Simulation summary

[HSE06] H₄Na₂Pt (space group I4/mmm), -1% biaxial strain in the (001) plane: theoretical energy gap = 3.17 eV
[PET-OMat-S (machine-learned potential)] PdRuSi₂ (space group P4/mmm): K_0 = 186 GPa
[PBEsol] Be5Pt (space group F-43m): volume = 8.7 Å3/atom
[PBEsol] half-Heusler NiSbSc (space group F4̄3m), -1.2% uniaxial strain along [001]: theoretical lowest direct bandgap = 1.292 eV